DFT results

According to r²SCAN, CuMg14O16Y (space group No. 123) has an energy separation between the two highest valence bands of 0.59 eV.
According to r2SCAN+rVV10, CaO2Y2 (space group No. 139) has a ⟨q_Bader⟩(Ca) of 0.88 e, a ⟨q_Bader⟩(Y) of 1.05 e and a ⟨q_Bader⟩(O) of -1.49 e.
According to r²SCAN, NbNi4 (space group No. 74) has an enthalpy of formation of -0.17 eV atom⁻¹.
At the r2SCAN+rVV10 level, C7H5ClN4 (space group No. 2) shows a ⟨q_Bader⟩(C) of 0.38 e, a ⟨q_Bader⟩(H) of 0.13 e, a ⟨q_Bader⟩(N) of -0.76 e and a ⟨q_Bader⟩(Cl) of -0.24 e.
At the r²SCAN level, Bi2CCa2Sc2 (space group No. 139) shows a Ca-3d N(EF) per eV per Ca atom of 0.013, a Sc-3d N(EF) per eV per Sc atom of 0.040, a C-2p N(EF) per eV per C atom of 0.037, a Bi-6s N(EF) per eV per Bi atom of 0.001 and a Bi-6p N(EF) per eV per Bi atom of 0.020.
At the r²SCAN level, RbGd(SO4)2·H2O (space group No. 14) shows an enthalpy of formation of -2.01 eV atom⁻¹.
At the r²SCAN level, Sr2RhAu (space group Amm2) shows a Rh 4d PDOS per atom integrated over occupied states of 9.0, an occupied Rh 4d band center relative to the Fermi level of -1.07 eV, an Au 5d PDOS per atom integrated over occupied states of 9.8 and an occupied Au 5d band center relative to the Fermi level of -4.57 eV.
According to r²SCAN, Ir4ScY3 (space group No. 123) has a B0 of 148 GPa.
At the r2SCAN with spin–orbit coupling level, beta-tungsten hexachloride shows a spin-splitting energy ΔE (VB) of 0.00 meV, a spin-splitting parameter α of the valence band of 0.00 eV Å, a spin splitting of the conduction band of 0.00 meV and a spin-splitting parameter α of the conduction band of 0.00 eV Å.
At the r²SCAN level, gadolinium hexaboride (GdB6) (space group No. 221) shows a C_abs/V of a small sphere in water (400–700 nm) of 19 μm²/μm³ and a C_abs/V of a small sphere in water (700–1350 nm) of 14 μm²/μm³.
According to r2SCAN+U, FeGeLi2O4 (space group No. 31) has an electron effective mass of 0.48 m₀.
According to r²SCAN, MnRh6Ti (space group No. 123) has a density of states at the Fermi level of 0.86 per eV per atom.
At the r²SCAN level, AgCu3 (space group No. 12) shows a mean atoms-in-molecules (AIM) basin volume for Cu of 12.0 Å3 and a mean atoms-in-molecules (AIM) basin volume for Ag of 15.9 Å3.
According to r2SCAN+U+rVV10, C18H30Ni2O24Zn (space group No. 5) has a magnetic moment on the nickel atom of 1.73 μ_B.
At the r2SCAN+rVV10 level, CaPSb2 (space group No. 99) shows an unscreened Drude plasma energy of 4.72 eV, a lowest bare plasma energy over all polarisations of 1.27 eV, a lowest-energy plasmon of 15.09 eV, a percentage of solar radiation absorbed by an opaque slab of 50 %, a fraction of daylight transmitted by a 10-nm-thick film of 42 % and a hyperbolic bandwidth of 1.01 eV.
According to r2SCAN+rVV10, Pr10C4Br15 (space group P-1) has an elastic shear modulus of 15.7 GPa, a modulus of elasticity of 39.9 GPa, a negative ratio of transverse to axial strain of 0.27, a mass density of 5.15 g/cm³, a bulk modulus under hydrostatic loading of 28.8 GPa and a universal elastic anisotropy index of 1.6.
According to r2SCAN+rVV10, CsEuS2 (space group No. 166) has a V/N of 30.3 Å³ per atom.
At the r²SCAN level, Ni2Ta2Zn (space group No. 127) shows an elastic shear modulus of 81.2 GPa, a modulus of elasticity of 216 GPa, a negative ratio of transverse to axial strain of 0.33, a mass density of 12.7 g/cm³, a bulk modulus under hydrostatic loading of 209 GPa and a universal elastic anisotropy index of 0.86.
According to r2SCAN+rVV10, Cs4Hg3Cl10 (space group I4/mmm) has an enthalpy of formation of -1.60 eV atom⁻¹.
At the r²SCAN level, Y2Au2In (space group P4/mbm) shows a ρ × λ (worst axis) of 27.0 ×10⁻¹⁶ Ω m².
According to r2SCAN with spin–orbit coupling, C26H20N6 (space group P-1) has a spin-splitting energy ΔE (VB) of 0.00 meV, a spin-splitting parameter α of the valence band of 0.00 eV Å, a spin splitting of the conduction band of 0.00 meV and a spin-splitting parameter α of the conduction band of 0.00 eV Å.
At the r²SCAN level, F6GdHgNa (space group No. 143) shows a conduction-band effective mass parallel to the ab plane of 0.73 m₀ and an electron effective mass along the c axis of 0.59 m₀.
At the r²SCAN level, Hf3P4V (space group No. 156) shows a mean atoms-in-molecules (AIM) basin volume for Hf of 13.1 Å3, a mean atoms-in-molecules (AIM) basin volume for V of 10.2 Å3 and a mean atoms-in-molecules (AIM) basin volume for P of 22.0 Å3.
According to r²SCAN, ZrAgB (space group Cmcm) has an imaginary part of the interband dielectric function at 3 eV of 15 and an imaginary part of the interband dielectric function at 5 eV of 9.0.